DFT results

Compound, System, Method, Remark, Result
reaction Mo(CH2CHCH2)Cp(CO)2* + H* → MoCp(CO)2* + CH3CHCH2* on Mo(321) precovered with 10.8 H per nm², simulation cell of 1.67 nm² in the surface plane, rev-vdW-DF2, "the barrier may be too low, as DFT didn't follow the whole path", "d(Mo–C) at the transition state for the bond being cleaved 3.42 Å; C–H distance in the transition state, forming bond 1.50 Å; ν_imag of the transition state (magnitude, slab frozen) 900 cm-1; q_ads(TS), net Bader charge -2.14 e; ZPE(TS) − ZPE(reactant state) 0.11 eV"
reaction MoH2(cyclo[CCHCHCHCH])(Cp)* → MoH2(Cp)* + cyclo[CCHCHCHCH]* on Si-terminated hexagonal MoSi2(10-11), -, rev-vdW-DF2, -, "d(Mo–C) at the transition state for the bond being cleaved 2.92 Å; ν_imag of the transition state (magnitude, slab frozen) 173 cm-1; q_ads(TS), net Bader charge -1.16 e; ZPE(TS) − ZPE(reactant state) -0.02 eV"